Computed values

At the r2SCAN+rVV10 level, the etch step (*O)SiF3 + ClF3(g) → *OClF2 + SiF4(g) (ClF3 breaking the last Si-O back bond; once the site has reacted with 2 HF) on a-SiO<sub>2</sub> surface at a coverage of 4.1 F nm⁻² (Si center with bond distances of 1.56, 1.57 and 1.57 Å to F and 1.60 Å to O before reaction, 1.60 Å bond cleaved, 1.45 nm² simulation cell) (remark: one patch of a glass that a learned potential made; one site of one small amorphous model; the surface is metastable, as it has a lower form) shows a barrier ZPE correction (referenced to the adsorbed initial state) of 0.02 eV, a ZPE(TS) − ZPE(separated reactants) of 0.04 eV, a ΔZPE for reactant adsorption of 0.02 eV and a ZPVE term in ΔE<sub>r</sub> (sep. reactants → sep. products) of 0.01 eV.
According to r2SCAN ΔSCF on r2SCAN+rVV10 geometries, an O atom (in CH3AlClO3; bonded to 2 O; accepting an H bond from O) of the adsorbed product of the step O-AlMeCl* + O3 → O-AlCl(OOOMe)* (earlier: AlMe2Cl monomer binds at O-H and loses Me as CH4) on hydroxyl-terminated α-Al<sub>2</sub>O<sub>3</sub>(0001) at a bridging OH coverage of 15.3 nm⁻² (areal coverage of 0.73 per square nanometer) (remark: its lab check passed, but had no case like this; the product may have lower forms; less sure, as electrons probably drifted into a level that the hole pulls down) has a BE(O 1s) relative to E<sub>vac</sub> of the surface prior to adsorption (single-line experimental calibration) of 538.71 eV, an O 1s CLS relative to the substrate component of 4.47 eV and a final-state term of ΔE<sub>B</sub>(O 1s) relative to the substrate peak of 0.04 eV.
At the ωB97M-V/SMD//B3LYP-D4 level, the first transition state in the aqueous cleavage of the Si-N bond of Si(OPO(OH)2)(OH)2-NHSiH3 (a cluster model of nitride in phosphoric acid) by H2F3⁻ (3 further explicit waters, etchant at 1 mol/L, associative path; at this point: Si-F forms and H transfer) shows a Wiberg index of the scissile Si–N bond to the leaving group of 0.52, an IAO charge on the central Si atom of 1.89 e, a net atomic charge of the leaving N from IAO population analysis of -0.96 e and a Wiberg bond index of the forming Si–F bond of 0.17.
At the harmonic transition-state theory on RPBE//rev-vdW-DF2 level, HCHO* → CH<sub>2</sub>* + O* on acac-precovered Rh(111) (1.9 acac/nm²) (1.57 nm² cell, acac: acetylacetonate) (remark: any barrier to entering the layer is left out) shows a log10(reaction probability per collision from the gas) at 300 °C, site blocking by the layer ignored of -12.5.
At the rev-vdW-DF2 level, the reaction Cu(acac)2* → Cu(acac)* + acac* on Al-terminated θ-CuAl2(001) precovered with 1.1 acac per nm² (1.83 nm² cell, acac: acetylacetonate) (remark: this method missed its lab check on clean surfaces' barriers; the saddle has no imaginary mode on a rigid slab; the clean surface's value is doubtful; it binds differently on the clean surface) shows a ΔE<sub>a</sub>,app (covered − clean), with gas-phase reference states of -0.56 eV.
At the HSE06 hybrid DFT level, O-site N near the a-Al<sub>2</sub>O<sub>3</sub>/a-InGaZnO<sub>4</sub> interface (at a depth of 2.7 Å in amorphous Al<sub>2</sub>O<sub>3</sub> from interface 1) (remark: one site in one model; a metastable level; includes a wider rearrangement of the stack; this method missed its lab check) shows an E<sub>t</sub> − E<sub>v</sub> (+3/+2), a-InGaZnO<sub>4</sub> of 1.51 eV, an E<sub>t</sub> − E<sub>v</sub> (+2/+1), a-InGaZnO<sub>4</sub> of 2.15 eV, an E<sub>t</sub> − E<sub>v</sub> (+1/0), a-InGaZnO<sub>4</sub> of 1.91 eV and an E<sub>t</sub> − E<sub>v</sub> (0/-1), a-InGaZnO<sub>4</sub> of 1.31 eV.
At the r2SCAN+rVV10 level, planar-constrained hexagonal h-AlN with 8.33% of the cations replaced by Li and 8.33% by P (σ = 0, single SQS configuration, Al<sub>40</sub>Li<sub>4</sub>P<sub>4</sub>N<sub>48</sub>) (remark: not checked against measurements) shows a unit-cell parameter a of 3.285 Å and a lattice parameter c of 4.110 Å.
At the HSE06 hybrid DFT level, the Ga<sub>Bi</sub> defect in BiSbTe<sub>3</sub> (space group P2/m, monoclinic) (atomically ordered alloy, each species in equilibrium with its pure elemental phase) (remark: an unsure finite-size correction; a lower state may be missing; not checked against measurements) shows a ΔE<sub>f</sub>(q = -2) with the Fermi energy at the VBM of 1.02 eV.